tetragonal MgMnCo<sub>2</sub> (P4/mmm, tetragonal) / DFT-HSE06 (remark: doubtful: it relaxed to a cell whose proportions differ from the given one's by over 8%) / total magnetic moment per atom: 1.9 Bohr magnetons per atom